First-principles data

| crystal | symmetry | system | method | remark | result |
|---|---|---|---|---|---|
| CF adsorbed at the bare (110) facet of RuAl | - | coverage 1.00 per nm², reacted: split into C (on Al and Ru) and F (on Al and Ru), 1 C-F bond opened | RPBE | the same calculation in r2SCAN+rVV10 missed its lab check; other products may be lower | energy change on reactive adsorption of the gas-phase molecule (negative if exothermic) -5.52 eV |
| F-covered Si$_{0.5}$Ge$_{0.5}$(100) surface (2×1, 1 F on each dimer atom) | - | etch step (*Ge)(*GeF)(*Si)SiF + HF(g) → (*Ge)(*GeF)SiF2 + *SiH (HF breaking the Si-Si back bond), Si site, nearest neighbors before the step: F 1.59 Å, Si 2.35 Å, Ge 2.39 Å, Ge 2.47 Å, bond broken: 2.35 Å, cell area: 1.22 nm² | r²SCAN+rVV10 | one random arrangement of the alloy | length of the new silicon–fluorine bond in the reaction product 1.58 Å; length of the new silicon–hydrogen bond in the reaction product 1.48 Å |
| the gas-phase dissociative electron attachment e⁻ + AlCl(OH) → Al(OH) + Cl⁻ | - | - | ωB97M-V//ωB97X-D3(BJ) | not checked against measurements | thermochemical onset at 0 K -0.75 eV |
| polar orthorhombic (Pca21) ZrO2 with Y on 6.25% of the cation sites and compensating vacancies on 1.56% of the O sites | - | (001) film at -2% biaxial strain, one quasi-random Zr30Y2O63 cell | r²SCAN+rVV10 | not checked against measurements | ⟨ε^S⟩, static relative permittivity 23.9; static relative permittivity ε$_r$ along the film normal at constant strain 28.0; mean high-frequency relative permittivity 4.98; ε$_{11}$^S (static, a = long axis) 19.9; b-axis static k value at fixed strain 23.9; static dielectric constant along the polar c axis at fixed strain 28.0 |
| amorphous mixed oxide of indium, gallium and zinc in the atomic proportions 1:2:1 | - | O atom (bonded to 2 In, 1 Ga and 1 Zn; 4.00 Å from the defect) at an O vacancy holding one H (charge +1; as H on metal; the missing O was bonded to 2 In and 1 Ga; nearest metals In at 2.0 Å, In at 2.1 Å, Ga at 3.0 Å, In at 3.3 Å and Zn at 3.3 Å) | r²SCAN | not checked against measurements; a learned potential made the glass; without the cell's charged background, about 0.2 eV higher per unit of positive charge; with the core hole its sign may differ | initial-state O 1s core-level binding energy shift relative to the O average in the defect-free film 0.02 eV; initial-state oxygen 1s core-electron binding energy minus that of the same atom without the defect -0.03 eV |
| rutile TiO$_2$ codoped with 2 Sc_Ti and 2 Cl_O per 8 f.u. | - | lowest arrangement found, stress-free, space group Imma, the ideal rutile cell's axes a ≤ b | GGA-PBEsol | the same calculation in PBEsol on the r2SCAN+rVV10 structure missed its lab check; its symmetry isn't settled | electronic contribution to the permittivity along a 6.21; ε$_∞$ along b 6.21; high-frequency relative permittivity parallel to the c axis 6.97 |
| decomposition of surface-bound NHN to surface-bound N$_2$ and hydrogen adatom on W(110) | - | - | harmonic transition-state theory on r²SCAN+rVV10//rev-vdW-DF2 | the same calculation in rev-vdW-DF2 missed its lab check on barriers | log10 k$_f$(200 °C) in s⁻¹ 1.9; log10 k$_f$(300 °C) in s⁻¹ 3.9; log10 k$_f$(400 °C) in s⁻¹ 5.4; log10(k$_{rev}$/s⁻¹) at 300 °C, per site at unit coverages -2.4 |
| a-SiO$_2$ with a surface OH coverage of 4.1 per nm² | - | HfI4 adsorbed on a full inhibitor layer of butylphosphonic acid (bound by BuPO3H2 + OH* → PC4H10O3* + H2O; 3.4 per nm²), 1.45 nm² of surface per supercell | transition-state theory on ωB97M-V//r²SCAN+rVV10 | not checked against measurements; one patch of a glass that a learned potential made; the slab has a lower form; with estimated vibrations | E$_a$(molecular desorption, 250 °C) in the Arrhenius rate law 2.13 eV; log10(k$_{des}$/s⁻¹) for molecular desorption at 150 °C -7.4; log10(k$_{des}$/s⁻¹) for molecular desorption at 250 °C -2.6; log10(k$_{des}$/s⁻¹) for molecular desorption at 350 °C 0.7 |
| pristine hexagonal La$_2$O$_3$(0001) | - | surface O atom (bonded to 4 La; 1.0 Å below the adsorbate-free surface's top heavy atom) beside the adsorbed product of the step SiMe3(NMe2) → SiMe3* + NMe2*, surface concentration Γ = 0.83 nm⁻² | r²SCAN ΔSCF on r²SCAN+rVV10 geometries | its lab check passed, but had no case like this; the substrate's O line converged slowly; the product may have lower forms | O 1s XPS shift due to initial-state effects, measured from the substrate's own peak -0.32 eV |
| bare Cu(100) | - | ordered monolayer of the phosphonic acid C10H6F17O3P (R-PO(OH)2 → RPO3H* + ½ H2, R = 1H,1H,2H,2H-perfluorodecyl), 3.16 molecules per nm², 1 per cell | BEEF-vdW on rev-vdW-DF2 geometries | this kind of calculation missed its lab check; such changes were mostly too negative | work-function modification Δϕ due to the coating 0.43 eV |
| Mo | #229 | interstitial B (B$_\text{i}$) diffusion, P_B$_2$H$_6$ = P_H$_2$ = 1 bar, hypothetical dilute solution with compound formation suppressed | PBEsol + harmonic transition-state theory on rescaled r²SCAN geometries and vibrations | the same calculation in r2SCAN missed its lab check on diffusivities | log₁₀ of the permeability Φ (atoms m⁻¹ s⁻¹) at 100 °C -9.7; log₁₀ of the permeability Φ (atoms m⁻¹ s⁻¹) at 400 °C 7.0 |
| amorphous InZnO_x (In/Zn = 1/5) | - | Zn atom (bonded to 4 O; 3.51 Å from the defect) at an O vacancy holding one H (charge -1; as H on metal; the missing O was bonded to 4 Zn; nearest metals Zn at 1.8 Å, Zn at 1.9 Å, Zn at 2.2 Å, Zn at 2.8 Å and Zn at 3.4 Å) | LAK on r²SCAN geometries | such values missed their lab check; a learned potential made the glass; it may ionize in a larger cell; metals trap two of the electrons, and in HSE06 such forms are almost never as stable as charge +1 | electric quadrupole interaction constant C_Q(⁶⁷Zn) 15.6 MHz |